Calculated properties

| Crystal | Symmetry | Case | Functional | Remark | Result |
|---|---|---|---|---|---|
| IrGa2O6 | Pnnm | - | HSE06 | - | computed VBM–CBM gap 0.00 eV |
| TaCo2Ni | I-4m2 | - | PBEsol | without LO-TO splitting | highest optical phonon frequency at Γ 255 1/cm |
| CdSnGeO5 | C2/c | - | HSE06 | - | computed width of the largest electronic gap close to EF 3.480 eV; computed energy gap between occupied and unoccupied states 3.480 eV |
| SnBiSe3(010) slab | P21/m | 4.0 Å film | WC | - | ionization potential (IP) 4.39 eV |
| Hf2SSe3 | Pmn21 | 2D slab, 3 layers | PET-OMAD-S+D3(BJ) (machine-learned potential) | - | cleavage energy Ecl 0.69 J m-2 |
| TlGaO2 | C2/m | - | r2SCAN | doubtful | c-axis length 8.254 angstrom |
| PbCdBr2I2 | C2/m | 2D slab, 3 layers | HSE06+D3(BJ) | doubtful | electron effective mass 0.36 m₀ |
| BaNi3 | R-3m | (11-20) surface, 12.2 Å film | r2SCAN | - | mean nearest-neighbour distance 2.464 angstrom; slab thickness between the outermost nuclei 11.16 angstrom; closest atom–atom distance 2.310 angstrom |